{"formula": "HfO2 in the antipolar Pbca structure with a cation-site Si doping level of 6.25%", "case": "epitaxial constraint: polar phase (001), biaxial strain 0%, orientation of lowest energy for this phase, 1 SQS, Hf30Si2O64", "xc": "r²SCAN+rVV10", "mean Bader charge of Si [e]": 3.26, "mean Bader charge of Hf [e]": 2.73, "mean Bader charge of O [e]": -1.38}